Calculated properties

At the r²SCAN on HSE06 geometries level, the Ca_Zr-Ta_Zr associate in monoclinic zirconia (charge -2, spin 1/2, about C1 symmetry, nucleus: Zr with 7 O at 2.06 to 2.27 Å, 3.43 Å from the atom with the most spin) (remark: hardly checked against measurements for such a metal; the isotropic part is numerically unsure by about 3 MHz; the isotropic part lacks core polarization; in a test radical the isotropic part was over 25% off the all-electron value) shows a ⁹¹Zr Fermi contact term A_iso of -8.95 MHz.